* dissociative electron attachment to gas-phase TeOCl$_{2}$ yielding TeOCl⁻ + Cl: ωB97M-V//ωB97X-D3(BJ) (remark: not checked against measurements; a ground state's spin is unsure) thermochemical threshold E$_{th}$(0 K) 0.35 eV
* gas-phase dissociative ionization e⁻ + GeMe(OH)2 → GeMe(OH) + OH⁺ + 2 e⁻: B2GP-PLYP-D3(BJ)//ωB97X-D3(BJ) (remark: not checked against measurements) thermochemical threshold E$_{th}$(0 K) 15.68 eV
* gas-phase reaction e + GeF$_{2}$Cl → GeF$_{2}$ + Cl⁺ + 2e: ωB97M-V//ωB97X-D3(BJ) (remark: not checked against measurements) thermochemical threshold E$_{th}$(0 K) 14.54 eV
* the gas-phase dissociative electron attachment e⁻ + AlMe(CF3) → AlMe + CF3⁻: B2GP-PLYP-D3(BJ)//ωB97X-D3(BJ) (remark: not checked against measurements) thermochemical threshold E$_{th}$(0 K) 0.19 eV
* gas-phase dissociative ionization e⁻ + Me2SO → CH3S(O)CH2⁺ (rearranged) + H + 2 e⁻, parent molecule: dimethyl sulfoxide: ωB97M-V//ωB97X-D3(BJ) (remark: not checked against measurements) thermochemical threshold E$_{th}$(0 K) 11.49 eV
* e + PtCl2(CO) → Cl + PtCl(CO)+ + 2e (dissociative ionization, gas phase): ωB97M-V//ωB97X-D3(BJ) (remark: not checked against measurements) thermochemical threshold E$_{th}$(0 K) 12.29 eV
* DEA reaction of an isolated B(CF$_{3}$) molecule yielding B⁻ and neutral CF$_{3}$: CCSD(T)//ωB97X-D3(BJ) (remark: not checked against measurements) thermochemical threshold E$_{th}$(0 K) 3.12 eV
* gas-phase reaction e + NbO(NH$_{2}$)$_{2}$ → Nb(NH$_{2}$)$_{2}$ + O⁺ + 2e: CCSD(T)//ωB97X-D3(BJ) (remark: not checked against measurements; a large triples correction) thermochemical threshold E$_{th}$(0 K) 21.49 eV
* gas-phase dissociative electron attachment e⁻ + SnMe3Cl → SnMe3 + Cl⁻: CCSD(T)//ωB97X-D3(BJ) (remark: not checked against measurements) thermochemical threshold E$_{th}$(0 K) 0.75 eV
* gas-phase dissociative attachment (e + NOI → O + NI⁻, anion made up of weakly associated fragments): CCSD(T)//ωB97X-D3(BJ) (remark: not checked against measurements; a large triples correction) thermochemical threshold E$_{th}$(0 K) 3.95 eV
* the gas-phase dissociative electron attachment e⁻ + Ni(OH) → Ni + OH⁻: r2SCAN-D4//ωB97X-D3(BJ) (remark: not checked against measurements; the double hybrid and the other functionals disagree; an electronic state is unsure) thermochemical threshold E$_{th}$(0 K) 1.81 eV
* reaction GeH$_{3}$F(g) + e⁻ → GeH$_{2}$F⁺(g) + H⁻(g) + e⁻: PBE0-D3(BJ)//ωB97X-D3(BJ) (remark: not checked against measurements) thermochemical threshold E$_{th}$(0 K) 11.15 eV